TASK gives an O vacancy near the interface of Al2O3 on Al0.25Ga0.75N(0001) (1.1 Å into the amorphous Al2O3 from interface 1, the Ga face, (0001), of Al0.25Ga0.75N against Al2O3, at a site bonded to 2 Al + 1 Ga) (remark: one site in one model; a metastable level in HSE06; the same calculation in HSE06 missed its lab check) an E_t − E_v (+1/0), Al₀.₂₅Ga₀.₇₅N of 2.09 eV.

DFT-HSE06 gives the F_O–Al_Hf complex in hafnium(IV) oxide (space group Pca2₁, No. 29) (energetically preferred configuration in each charge state) (remark: not checked against measurements) a change in defect formation energy at -1.5% volumetric strain under hydrostatic deformation, charge state -2, Fermi level at the VBM of -56 meV, a change in defect formation energy at +1.5% volumetric strain under hydrostatic deformation, charge state -2, Fermi level at the VBM of 52 meV, a formation enthalpy change of the defect in charge state -2 with -2% equibiaxial strain in the (001) plane, Fermi energy at the valence-band edge of -91 meV, a formation enthalpy change of the defect in charge state -2 with +2% equibiaxial strain in the (001) plane, Fermi energy at the valence-band edge of -63 meV, a ΔE^f (q = -2, E_F = E_v, σ ∥ [100], ε = -1%) of -38 meV and a ΔE^f (q = -2, E_F = E_v, σ ∥ [100], ε = +1%) of 24 meV.

DFT-PBEsol gives V₃Zn₂N (space group P4₁32, No. 213) (r2SCAN-optimized geometry) an average Fermi velocity of 1.78 ×10⁵ m/s.

PBEsol (partly with r2SCAN force constants) + T-matrix and Boltzmann transport gives the point defect Oᵢ in gallium mononitride (defects of charge -2 at 1×10²⁰ cm⁻³, no scattering by free electrons or holes, mean over crystal directions) (remark: the same calculation in r2SCAN missed its lab check on dopants that give free carriers; the defect's scattering is probably a little low) a κ_lat at 300 K with boundary scattering (L = 20 nm) of 14.9 W m⁻¹ K⁻¹, a κ_lat at 300 K with boundary scattering (L = 100 nm) of 30.0 W m⁻¹ K⁻¹ and a κ_lat at 300 K with boundary scattering (L = 1000 nm) of 52.3 W m⁻¹ K⁻¹.

RPBE//r2SCAN+rVV10 gives the etch step (*NH)(*O)2SiF + CH3F(g) → (*O)2SiF2···*NH(CH3) (CH3F adding across the Si-N back bond; NH in place of one of the site's O neighbours) on α-cristobalite SiO2(101) with 4.9 single silanols per nm² (1.63 nm² cell) (remark: r2SCAN+rVV10 missed its lab check on barriers) an activation energy from the adsorbed state of 2.78 eV, a transition-state energy relative to the separated reactants of 2.80 eV and an activation barrier in the reverse direction of 2.39 eV.

HSE06 on r2SCAN geometries gives a Ga atom (neighbours O at 1.82, 1.83 and 1.88 Å; nearest metal Zn at 2.63 Å; 2.72 Å from the defect) with the most spin in its sphere at an O vacancy holding one H (charge 0; as H on metal; the missing O was bonded to 1 Ga and 2 Zn; nearest metals Zn at 1.5 Å, Zn at 2.1 Å, Ga at 2.7 Å, Ga at 3.0 Å and Ga at 3.4 Å) in amorphous Ga-Zn oxide (Ga:Zn = 1:1) (remark: not checked against measurements; a learned potential made the glass; this method's Ga and In couplings were 30 to 70% too small in two measured radicals; the isotropic part lacks core polarization; this form is never the stable one in HSE06) an a_iso for ⁶⁹Ga of 1759 MHz, a ⁶⁹Ga hyperfine tensor eigenvalue closest to zero of 1684 MHz, a principal ⁶⁹Ga hyperfine coupling constant of intermediate magnitude of 1686 MHz and a largest-magnitude principal component of the gallium-69 hyperfine interaction of 1908 MHz.

DFT-r2SCAN predicts that the point defect V_Ti in anatase titanium(IV) oxide (in the q = -4 charge state) (remark: such values missed their lab check, which had only other elements) has an initial-state contribution to the Ti 2p XPS binding-energy shift from the pristine crystal, averaged over 4 atoms 2.9 Å from the defect centre of -0.90 eV and an initial-state contribution to the Ti 2p XPS binding-energy shift from the pristine crystal, averaged over 4 atoms 3.7 Å from the defect centre of -0.66 eV.

rev-vdW-DF2//r2SCAN+rVV10 predicts that the etch step (*Si)2(*SiH)Si(OH) + HF(g) → (*Si)2SiF(OH) + *SiH2 (HF breaking the Si-Si dimer bond) on silicon (100)-(2×1) with a single hydrogen on each dimer atom (A = 1.18 nm² per surface cell) (remark: not checked against measurements) has an E_ads of the reactant prior to reaction (more negative = stronger binding) of -0.50 eV and a reaction energy ΔE_r from the isolated reactants to the product of -1.43 eV.

harmonic transition-state theory on r2SCAN+rVV10//rev-vdW-DF2 predicts that the elementary step CH₂C(O)CHC(CH₂)O* + O* → CH₂C(O)CHC(CH)O* + OH* on Mo(111) (remark: the same calculation in rev-vdW-DF2 missed its lab check on barriers) has a log10 k_fwd (s⁻¹ per site, unit coverages) at 200 °C of -1.1, a log10 k_fwd (s⁻¹ per site, unit coverages) at 300 °C of 1.4, a log10 k_fwd (s⁻¹ per site, unit coverages) at 400 °C of 3.2 and a log10 of the backward rate constant in site⁻¹ s⁻¹ at 300 °C and unit coverages of 6.6.

ωB97M-V//ωB97X-D3(BJ) predicts that the gas-phase dissociation SnH3(NHMe)⁺ → SnH2(NHMe) + H⁺ (remark: not checked against measurements) has an energy of dissociation at 0 K of 8.54 eV.

r2SCAN-D4//ωB97X-D3(BJ) gives the gas-phase ligand-exchange reaction Si(OCH₃)₄ + Al(CH₃)₃ → Si(CH₃)(OCH₃)₃ + Al(CH₃O)(CH₃)₂ (remark: not checked against measurements) a singlet TS enthalpy relative to isolated reactants (T = 298 K) of 14.7 kJ mol⁻¹.

scalar-relativistic r2SCAN predicts that an isolated pair of neutral Cl and Te atoms (lowest electronic state found, classical scattering by the repulsive part of the potential, Te striking Cl at rest, by laboratory energy) (remark: not checked against measurements) has an elastic stopping cross section at 460 eV of 720 eV Å², an elastic stopping cross section at 1380 eV of 1280 eV Å², an elastic stopping cross section at 4599 eV of 2170 eV Å² and an elastic stopping cross section at 13798 eV of 3130 eV Å².

harmonic transition-state theory on optB88-vdW//rev-vdW-DF2 predicts that the reaction OH* → H* + O* on Ni/Si-terminated NiSi(010) (axes b < a < c) (remark: the same calculation in rev-vdW-DF2 missed its lab check on barriers) has a log10 of the forward rate constant in s⁻¹ at 200 °C of 3.2, a log10 of the forward rate constant in s⁻¹ at 300 °C of 4.8, a log10 of the forward rate constant in s⁻¹ at 400 °C of 5.9 and a log10 of the backward rate constant in site⁻¹ s⁻¹ at 300 °C and unit coverages of -0.1.

ωB97M-V//ωB97X-D3(BJ) (ωB97X-V for some structures) gives the gas-phase reaction Ru(cymene) + Si(NH2)4 → RuH(NHSi(NH2)3)(cymene) (second reactant: a molecular model of an amino group; surface modeled: silicon nitride; cymene: p-cymene) (remark: not checked against measurements; another of the model's groups binds in the highest saddle, which may lie too low) an activation enthalpy at 298 K relative to the separated reactants on the triplet surface of 4.1 kJ mol⁻¹.

DFT-HSE06 predicts that boron interstitial embedded in the layer of an unsupported 2H-MoSe₂ monolayer (remark: not checked against measurements) has a charge-neutral formation energy, α-B reference of 2.66 eV.

DFT-PBEsol gives Ga on Cu's site in θ-CuAl2 (space group I4/mcm) (remark: not checked against measurements) a relaxation volume of 6.8 Å³, a strain derivative of the formation energy under tensile biaxial strain in the (001) plane of -43 meV/% and a strain derivative of the defect formation energy under uniaxial tension along [100] of -14 meV/%.

PBE0-D3(BJ)//ωB97X-D3(BJ) gives gaseous BMe(NH2) (name: amido(methyl)boron) (remark: not checked against measurements; more diffuse functions might bind the anion more) an adiabatic electron affinity of -0.14 eV and a first VDE of the corresponding monoanion of 0.06 eV.

ωB97M-V//ωB97X-D3(BJ) predicts that PtI₃⁺(g) dissociating from its rearranged geometry to PtI₂(g) and I⁺(g) (remark: not checked against measurements; includes a large, rough spin-orbit shift; a ground state's spin is unsure) has an energy of dissociation at 0 K of 2.82 eV.

PBE0-D3(BJ)//ωB97X-D3(BJ) predicts that the reactant complex of the gas-phase abstraction Ru(cymene)(tmm) + H → Ru(cyclo[C(C(CH3)2)CHCHC(CH3)CHCH])(tmm) + H2 (doublet; cymene: p-cymene, tmm: trimethylenemethane) (remark: not checked against measurements) has an enthalpy relative to the separated reactants at 298 K of 0.4 kJ mol⁻¹.

RPBE ΔSCF on r2SCAN+rVV10 geometries gives a C atom (in C2H6N; bonded to 3 H and N; one of 2 alike) of reacted Sn(NMe2)4 (split into C6H18N3Sn (on Rh) and C2H6N (on Rh)) on adsorbate-free Rh(111) (1.01 nm⁻² coverage) (remark: not checked against measurements; other products may be lower) a work-function-corrected C 1s binding energy shift (adsorbate-free surface Φ added) from C bonded to 3 H and N in tetrakis(dimethylamido)tin(IV) vapour of -0.71 eV.

DD-PBE0 on HSE06 geometries gives the point defect La_Hf in ordered Hf₀.₅Zr₀.₅O₂ (space group Pc, No. 7) (polar orthorhombic phase, Hf and Zr in alternate (001) planes, charge +2, spin 3/2, about C1 symmetry, nucleus: O with 1 O at 2.08 Å, 2 Hf at 2.19 to 2.26 Å and 2 Zr at 2.22 to 2.34 Å, 6.34 Å from the atom with the most spin) (remark: a lower, rearranged state exists; the defect's images may have set the spin's place) a ¹⁷O isotropic hyperfine coupling constant of -21.8 MHz, a ¹⁷O dipolar hyperfine coupling T (A∥ = a_iso + 2T) of -21.8 MHz, an eQV_zz/h at the ¹⁷O nucleus of -6.31 MHz and an integrated spin magnetization in the atom's Voronoi volume of 0.399 electrons.

scalar-relativistic LDA gives an isolated pair of neutral Mn and Rh atoms (lowest electronic state found, relative to the separate atoms) (remark: not checked against measurements) a two-body interaction energy at 0.6 Å separation of 988.9 eV, a two-body interaction energy at 0.7 Å separation of 533.9 eV, a two-body interaction energy at 0.8 Å separation of 299.6 eV, a two-body interaction energy at 0.9 Å separation of 174.1 eV, a two-body interaction energy at 1 Å separation of 102.7 eV and a two-body interaction energy at 1.1 Å separation of 59.78 eV.

r2SCAN+rVV10 gives Ca-doped polar orthorhombic ZrO₂ (Pca2₁) with Ca on 3.12% of cation sites and charge-compensating vacancies on 1.56% of O sites ((111) film, +1% biaxial strain, one Zr₃₁CaO₆₃ SQS) (remark: not checked against measurements) a calculated band-gap energy (counting any defect levels) of 3.88 eV.

DFT-r2SCAN gives an extra Ru atom in hydrogenated amorphous silicon carbide (SiC:H) with 42% H (charge state 0, averaged over the lowest-energy site in each cell) (remark: not checked against measurements; the glass is a bond-switching model) an E_sol (ref. bulk Ru) of 0.98 eV and an insertion energy relative to an isolated Ru atom of -5.29 eV.

HSE06 (partly with r2SCAN force constants) + T-matrix and Boltzmann transport predicts that the point defect Sc_Zn in zinc monoxide (q = +1, defect density 1×10²⁰ cm⁻³, without phonon-carrier scattering) (remark: the same calculation in r2SCAN missed its lab check on dopants that give free carriers; the defect's scattering is probably a little low) has a mean inverse phonon lifetime at 1.5 THz from defect-induced force-constant changes alone of 1.2 ns⁻¹, a mean inverse phonon lifetime at 2 THz from defect-induced force-constant changes alone of 3.8 ns⁻¹, a mean inverse phonon lifetime at 3 THz from defect-induced force-constant changes alone of 19 ns⁻¹ and a mean inverse phonon lifetime at 4 THz from defect-induced force-constant changes alone of 10 ns⁻¹.

optB86b-vdW on r2SCAN geometries gives Co diffusing interstitially in dimolybdenum nitride (space group I4₁/amd, No. 141) (remark: not checked against measurements; the host's order may not be its lowest; the perfect host can distort, which makes this less sure; a lower, rearranged form of the interstitial may be missing) a 3D migration barrier of 1.80 eV and a transition-state solution energy of Co, highest saddle, vs. elemental bulk Co of 4.17 eV.

r2SCAN+rVV10 predicts that the reaction Zr(acac)2* + F* + Hacac(g) → Zr(acac)3* + HF(g) at a top Zr atom (originally bonded to 6 F) on β-ZrF₄ (100) surface (A = 1.54 nm² per surface cell) (remark: not checked against measurements; a state may be metastable; crowded by its periodic images) has a reaction energy for uptake of the ligand of 0.28 eV.

transition-state theory on ωB97M-V//r2SCAN+rVV10 gives the reaction N-H* + AlMe2(OiPr) → N-AlMe(OiPr)* + CH4 (AlMe2(OiPr) = isopropoxodimethylaluminium) on a-Si₃N₄ with 4.3 NH₂/nm² and 4.3 NH/nm² (1.16 nm² supercell, gas pressure 10 Pa) (remark: r2SCAN+rVV10 missed its lab check on sticking probabilities; its edge-sharing tetrahedra may be unusually reactive; one patch of a glass that a learned potential made; the slab has a lower form; with estimated vibrations) a log10 of the net rate per site in s⁻¹ at 150 °C, ignoring competing reactions of -4.3, a log10 of the net rate per site in s⁻¹ at 250 °C, ignoring competing reactions of -1.0, a log10 of the net rate per site in s⁻¹ at 350 °C, ignoring competing reactions of 0.4 and a log10 of the net rate per site in s⁻¹ at 450 °C, ignoring competing reactions of 0.0.

RPBE ΔSCF on r2SCAN+rVV10 geometries gives a surface Cu atom (bonded to 9 Cu, and to Si of the adsorbate; level with the adsorbate-free surface's top heavy atom; Cu-Cu 2.49 to 2.59 Å, Cu-adsorbate Si 2.28 Å) beside the adsorbed product of the step SiH2Cl2 → SiH2Cl* + Cl* on adsorbate-free Cu(111) (1.14 nm⁻² coverage) (remark: its lab check passed, but had no case like this; the product may have lower forms) an E_B(Cu 2p3/2) (E_F = 0, calibrated to one experimental line) of 933.12 eV and a Cu 2p3/2 core-level shift with respect to the substrate line of 0.31 eV.

HSE06-D3(BJ)//r2SCAN+rVV10 gives the reaction B (adatom) + Si (top layer) → B (top layer) + Si (adatom) (an adatom's exchange into the top layer) on clean Si₀.₇₅Ge₀.₂₅(001)-(2×1) surface of a layer commensurate with the silicon lattice (−1.0% in-plane strain) (lateral cell area of 2.36 nm²) (remark: not checked against measurements; one random arrangement of the alloy) an activation barrier of 0.95 eV and a ΔE‡_rev of 1.26 eV.

r2SCAN-D4//ωB97X-D3(BJ) predicts that the reaction Sn(SiH₃)(g) + e⁻ → Sn(g) + SiH₃⁺(g) + 2e⁻ (remark: not checked against measurements; an atom's spin-orbit lowering may be too small) has a thermodynamic threshold energy at 0 K of 10.43 eV.

harmonic transition-state theory on r2SCAN+rVV10//rev-vdW-DF2 gives the reaction Ti(N(CH3)2)3(Cp)* → Ti(cyclo[CCHCHCHCH])(N(CH3)2)3* + H* on Si-terminated C49-TiSi2(021) (axes a < c < b) (remark: the same calculation in rev-vdW-DF2 missed its lab check on barriers) a log10 of the forward rate constant in s⁻¹ at 200 °C of 6.1, a log10 of the forward rate constant in s⁻¹ at 300 °C of 7.3, a log10 of the forward rate constant in s⁻¹ at 400 °C of 8.1, a log10 of the backward rate constant in site⁻¹ s⁻¹ at 300 °C and unit coverages of 2.0 and a log10 of the reaction probability per gas-surface collision at 300 °C of -1.9.